{"compound": "tetragonal Pd₄Ag₃Te", "space_group": "I4/mmm, No. 139", "method": "r2SCAN", "partial DOS of Pd 4d states at E_F per eV and Pd atom": 0.39, "partial DOS of Ag 4d states at E_F per eV and Ag atom": 0.060, "partial DOS of Te 5s states at E_F per eV and Te atom": 0.14, "partial DOS of Te 5p states at E_F per eV and Te atom": 0.71}